compound & symmetry & system & method & remark & result & expt. \\
\hline
CdHgZn2Te4 & Cm & (010) surface, 11.1 Å film & mBEEF & - & electron affinity χ 4.05 eV & - \\
IrLaSiN & P4/nmm, tetragonal & Sb-on-Ir substitution (SbIr), 1-in-8 replacement & PET-MAD-S 1.6 (machine-learned potential) & - & substitution energy E$_{sub}$ 3.63 eV & - \\
V$_5$Ti & - & slab model of the (110) surface, ≈14-Å-thick layer, film plane {211} in the underlying cubic frame & DFT-PBEsol & - & electronic density of states near the Fermi level (within about 0.2 eV) 1.495 states/eV per atom & - \\
MnRbO$_6$I & P312, trigonal & neutral missing O atom (VO), cell size N$_{atoms}$ = 27 & PBEsol+U & - & calculated largest gap near E$_F$ 0.789 eV; calculated HOMO-LUMO energy gap ΔE$_{HL}$ 0.789 eV & - \\
GaTi$_2$ & Cmcm, orthorhombic & - & DFT-r2SCAN & - & electronic density of states near the Fermi level (within about 0.4 eV) 0.935 states/eV per atom & - \\
Ni$_2$BaGe (11$\bar{2}$0) surface & R$\bar{3}$m, rhombohedral & 8.2 Å thick film & DFT-HSE06 & doubtful & electronic density of states near the Fermi level (within about 0.2 eV) 0.580 states/eV per atom & - \\
Ta$_2$SrBa$_3$O$_9$ & P$\bar{3}$m1, trigonal & S-on-O substitution (SO) (6-fold site), 1-in-27 replacement & DFT (LDA) & - & calculated largest gap near E$_F$ 3.043 eV; calculated HOMO-LUMO energy gap ΔE$_{HL}$ 3.043 eV & - \\
WO3 & Pm-3m & - & PBE0 & - & calculated largest gap near E$_F$ 2.401 eV; calculated HOMO-LUMO energy gap ΔE$_{HL}$ 2.401 eV & WO3 (P21/c): band gap 2.7 eV (n-type) \\
Bi$_3$CuO$_6$ (110) surface & P2/m, monoclinic & 6.3 Å thick film & DFT-HSE06 & - & nearest-neighbor distance averaged over all atoms 1.993 Å; distance between the top and bottom atomic planes of the slab 4.487 Å; shortest nearest-neighbor distance 1.791 Å & - \\
tetragonal strontium titanate & - & Mg-on-Ti substitution (MgTi), 1-in-8 replacement & r2SCAN+D3(BJ)-ATM & - & substitution energy E$_{sub}$ 6.54 eV & - \\
PdPt$_4$Ru (110) surface & P4/mmm, tetragonal & 5.8 Å thick film & r2SCAN+D3(BJ) & - & surface energy per unit area 2.71 J/m2 & - \\
Y$_2$Cs$_2$S$_3$Te (11$\bar{2}$0) surface & P3m1, trigonal & 4.1 Å thick film & DFT-HSE06 & - & surface energy per unit area 0.29 J/m2 & - \\
ZrTi2Pd3GeSi2 & Cm & - & SevenNet-l3i5 (machine-learned potential) & - & polycrystalline shear modulus in the Voigt-Reuss-Hill approximation 34.63 GPa; aggregate Young's modulus Y (VRH) 95.74 GPa; ω$_{max}$(Γ) of the simulation cell 307.6 1/cm; excess enthalpy over a mechanical mixture of Imm2 Ti$_3$Pd$_3$GeSi$_2$ and Imm2 Zr$_3$Pd$_3$GeSi$_2$ 12.08 meV atom⁻¹; ν (Hill average) 0.383; polycrystalline longitudinal sound velocity 5.275 km s⁻¹ & - \\
Nb5C2 & C2/c & (110) surface, 10.0 Å film & vdW-DF-cx & - & work function 3.55 eV & - \\
CaSr$_2$Ba$_3$ (100) surface & Cmmm, orthorhombic & 13.3 Å thick film & DFT-PBEsol & - & surface energy per unit area 0.39 J/m2 & - \\
rock-salt indium arsenide & Fm$\bar{3}$m, cubic & Sb-on-In substitution (SbIn), 1-in-27 replacement & DFT-r2SCAN & doubtful & electronic density of states near the Fermi level (within about 0.4 eV) 0.402 states/eV per atom & - \\